Simulation summary

At the DFT-r2SCAN level, a substitutionally disordered alloy of Gd0.375Y0.625VO4 (I4_1/amd, no. 141) shows an energy of formation of -3.28 eV/atom.
At the DFT-r2SCAN level, a random alloy of La3Ir0.625Nb0.375O7 (Cmcm) shows an energy of formation of -3.13 eV/atom.
At the DFT-r2SCAN level, BaMn3P3O12 (Imma, no. 74) shows an energy of formation of -2.53 eV/atom.
According to DFT-r2SCAN, a substitutionally disordered alloy of Ba0.75Sr1.25SiO4 (Pnma, no. 62) has an energy of formation of -3.27 eV/atom.